Simulation summary

1. trigonal Li3Cr3V2S8 (space group #164), transition: Curie: r2SCAN fit to orders Curie–Weiss temperature Θ_CW from exchange parameters fitted to magnetic orderings -293 K
2. tetragonal CaFeO2 (space group #141), transition: Curie: r2SCAN+U fit to orders Curie–Weiss temperature Θ_CW from exchange parameters fitted to magnetic orderings 6 K
3. rhombohedral TiVF6 (space group #148), transition: Curie: r2SCAN+U fit to orders Curie–Weiss temperature Θ_CW from exchange parameters fitted to magnetic orderings 89 K, magnon band width W_mag (fit to spin configurations) 22 meV, spin wave stiffness coefficient from exchange constants fitted to spin configurations 104 meV Å²
4. tetragonal V2OF5 (space group #103), transition: Curie: r2SCAN+rVV10 fit to orders Curie–Weiss temperature Θ_CW from exchange parameters fitted to magnetic orderings 123 K
5. monoclinic Cr2ClF5 (space group #5), transition: Néel: r2SCAN+U fit to orders Curie–Weiss temperature Θ_CW from exchange parameters fitted to magnetic orderings -46 K
6. trigonal BaFe2O4 (space group #162), transition: Néel: r2SCAN+U fit to orders Curie–Weiss temperature Θ_CW from exchange parameters fitted to magnetic orderings -1336 K, magnon band width W_mag (fit to spin configurations) 136 meV, magnon velocity from energy mapping 37.2 km s⁻¹
7. CsFeO2 (space group P63mc), transition: Curie: r2SCAN+U fit to orders Curie–Weiss temperature Θ_CW from exchange parameters fitted to magnetic orderings -1525 K, magnon band width W_mag (fit to spin configurations) 144 meV
8. orthorhombic MnGeO3 (space group #51), transition: Néel: r2SCAN+U fit to orders Curie–Weiss temperature Θ_CW from exchange parameters fitted to magnetic orderings -558 K [experimental value: MnGeO3 (ilmenite, R-3): Curie-Weiss temperature -245 K (fit above 300 K, magnetic susceptibility)]
9. tetragonal EuSO4 (space group #88), transition: Curie: r2SCAN fit to orders Curie–Weiss temperature Θ_CW from exchange parameters fitted to magnetic orderings 15 K, magnon band width W_mag (fit to spin configurations) 2 meV, spin wave stiffness coefficient from exchange constants fitted to spin configurations 4 meV Å² [experimental value: EuSO4 (BaSO4 type, Pnma): Curie-Weiss temperature -4 K (fit over 83-343 K, magnetic susceptibility)]
10. RbFeO2 (space group P212121), transition: Néel: r2SCAN+U fit to orders Curie–Weiss temperature Θ_CW from exchange parameters fitted to magnetic orderings -1387 K, magnon band width W_mag (fit to spin configurations) 135 meV, magnon velocity from energy mapping 41.8 km s⁻¹
11. cubic Rb2HgNiCl6 (space group #225), transition: Néel: r2SCAN+rVV10 fit to orders Curie–Weiss temperature Θ_CW from exchange parameters fitted to magnetic orderings -381 K, magnon band width W_mag (fit to spin configurations) 66 meV, magnon velocity from energy mapping 50.0 km s⁻¹
12. rhombohedral LiCrVSe3 (space group #148), transition: Curie: r2SCAN+rVV10 fit to orders Curie–Weiss temperature Θ_CW from exchange parameters fitted to magnetic orderings -155 K
13. monoclinic Li2Fe4O7 (space group #4), transition: Néel: r2SCAN+U fit to orders Curie–Weiss temperature Θ_CW from exchange parameters fitted to magnetic orderings -1357 K